{"formula": "TlTaO3", "sg": "Fd-3m", "xc": "DFT (r2SCAN)", "density [g/cm^3]": 9.50, "E_coh [eV per atom]": 6.19}
{"formula": "Gd2Cr2O7", "sg": "I41/a, no. 88", "xc": "r2SCAN+U", "density [g/cm^3]": 6.98, "ΔE vs. competing phases [meV per atom]": 58}
{"formula": "PtSi2As4", "sg": "P-3, no. 147", "xc": "r2SCAN+rVV10", "density [g/cm^3]": 6.22, "ΔE vs. competing phases [meV per atom]": 27, "E_coh [eV per atom]": 4.29}
{"formula": "GdIn2O4", "sg": "R3m, no. 160", "xc": "DFT (r2SCAN)", "density [g/cm^3]": 7.06, "ΔE vs. competing phases [meV per atom]": 60, "E_coh [eV per atom]": 5.26}
{"formula": "CuTiSbS4", "sg": "C2/m, no. 12", "xc": "r2SCAN+rVV10", "density [g/cm^3]": 3.58, "ΔE vs. competing phases [meV per atom]": 111, "E_coh [eV per atom]": 4.19}
{"formula": "Cu5Si2", "sg": "Pmmn, no. 59", "xc": "DFT (r2SCAN)", "density [g/cm^3]": 7.41, "ΔE vs. competing phases [meV per atom]": 33, "E_coh [eV per atom]": 4.15, "total density of states (TDOS) at E_F [per eV per atom]": 0.26}
{"formula": "InGaV2O6", "sg": "Pnma, no. 62", "xc": "r2SCAN+U", "density [g/cm^3]": 5.58, "ΔE vs. competing phases [meV per atom]": 44}
{"formula": "CaAlC2", "sg": "P21/m, no. 11", "xc": "r2SCAN+rVV10", "density [g/cm^3]": 2.76, "ΔE vs. competing phases [meV per atom]": 97, "E_coh [eV per atom]": 5.57}
{"formula": "Ni3RuSb3", "sg": "P21/m, no. 11", "xc": "r2SCAN+rVV10", "density [g/cm^3]": 9.23, "ΔE vs. competing phases [meV per atom]": 44, "E_coh [eV per atom]": 4.45, "total density of states (TDOS) at E_F [per eV per atom]": 0.50}
{"formula": "W2CuSn", "sg": "Pmm2, no. 25", "xc": "DFT (r2SCAN)", "density [g/cm^3]": 12.75, "ΔE vs. competing phases [meV per atom]": 84, "E_coh [eV per atom]": 5.69, "total density of states (TDOS) at E_F [per eV per atom]": 0.40}
{"formula": "Nb5Ga3", "sg": "I4/mcm, no. 140", "xc": "DFT (PBEsol)", "density [g/cm^3]": 8.50, "ΔE vs. competing phases [meV per atom]": 8, "total density of states (TDOS) at E_F [per eV per atom]": 0.59}
{"formula": "PtGa2SiS6", "sg": "R-3m, no. 166", "xc": "r2SCAN+rVV10", "density [g/cm^3]": 4.72, "ΔE vs. competing phases [meV per atom]": 235, "E_coh [eV per atom]": 4.05, "total density of states (TDOS) at E_F [per eV per atom]": 0.11}
{"formula": "Sc3MgPtP5", "sg": "P3m1", "xc": "r2SCAN+rVV10", "density [g/cm^3]": 4.62, "ΔE vs. competing phases [meV per atom]": 102, "E_coh [eV per atom]": 5.08, "total density of states (TDOS) at E_F [per eV per atom]": 0.15}
{"formula": "RuTaO5", "sg": "C2", "xc": "r2SCAN+rVV10", "density [g/cm^3]": 7.72, "ΔE vs. competing phases [meV per atom]": 19, "E_coh [eV per atom]": 6.27}
{"formula": "MgAl2O4", "sg": "Pc", "xc": "DFT (r2SCAN)", "density [g/cm^3]": 2.76, "E_coh [eV per atom]": 6.03, "observed": "MgAl2O4 (Fd-3m): cohesive energy 6.101 eV per atom; MgAl2O4 (spinel, Fd-3m): density 3.583 g/cm³"}
{"formula": "Ac4NiMn3O12", "sg": "R-3, no. 148", "xc": "r2SCAN+U", "density [g/cm^3]": 8.88, "ΔE vs. competing phases [meV per atom]": 0}
{"formula": "WMo2N6", "sg": "P63/mmc, no. 194", "xc": "DFT (r2SCAN)", "density [g/cm^3]": 8.96, "ΔE vs. competing phases [meV per atom]": 58, "E_coh [eV per atom]": 5.72}
{"formula": "SiCN2", "sg": "Pmn21", "xc": "DFT (r2SCAN)", "density [g/cm^3]": 3.16, "ΔE vs. competing phases [meV per atom]": 711, "E_coh [eV per atom]": 5.51}
{"formula": "ZrO(CO3)", "sg": "Pbca, no. 61", "xc": "r2SCAN+rVV10", "density [g/cm^3]": 4.37, "ΔE vs. competing phases [meV per atom]": 2, "E_coh [eV per atom]": 6.77}
{"formula": "Sr4Sb2Te", "sg": "I-42d", "xc": "r2SCAN+rVV10", "density [g/cm^3]": 4.87, "ΔE vs. competing phases [meV per atom]": -33, "E_coh [eV per atom]": 3.78}
{"formula": "Bi2O3", "sg": "Fdd2", "xc": "DFT (r2SCAN)", "density [g/cm^3]": 8.77, "ΔE vs. competing phases [meV per atom]": 86, "E_coh [eV per atom]": 3.81, "observed": "Bi2O3 (P21/c): density 9.33 g/cm³ (296.45 K), cohesive energy 3.61 eV per atom (heats of formation)"}
{"formula": "Ni5Pd2Cu", "sg": "P4/mmm, no. 123", "xc": "DFT (PBEsol)", "density [g/cm^3]": 10.16, "ΔE vs. competing phases [meV per atom]": 49, "total density of states (TDOS) at E_F [per eV per atom]": 1.53}
{"formula": "PdHfO4", "sg": "Pca21, no. 29", "xc": "DFT (r2SCAN)", "density [g/cm^3]": 8.55, "ΔE vs. competing phases [meV per atom]": 36, "E_coh [eV per atom]": 5.73}
{"formula": "TlYbZnCl7", "sg": "P-1, no. 2", "xc": "DFT (r2SCAN)", "density [g/cm^3]": 3.90, "ΔE vs. competing phases [meV per atom]": 11, "E_coh [eV per atom]": 3.11}